{"formula": "3R-CaSi2", "sg": "R-3m", "xc": "optB86b-vdW", "volumetric mass density [g/cm3]": 2.41, "formation energy ΔE_cp relative to the most competing phases [meV/atom]": -14, "density of states at the Fermi energy [per eV per atom]": 0.24, "expt.": "CaSi2 (C12, R-3m): density = 2.5 g/cm³"}
{"formula": "Nd2O2S (neodymium oxysulfide)", "sg": "No. 164", "xc": "DD-r2SCANH", "remark": "4f levels left out", "offset of the lowest direct gap above the band gap computed with DD-r²SCANH [eV]": 0.57}
{"formula": "Zr2InN MAX phase", "xc": "r²SCAN", "calculated band-gap energy [eV]": 0.0}
{"formula": "NiMnO2(OH)", "sg": "No. 36", "case": "(001)-oriented surface", "xc": "r²SCAN", "remark": "may be polar", "surface energy per unit area [J/m2]": 1.2}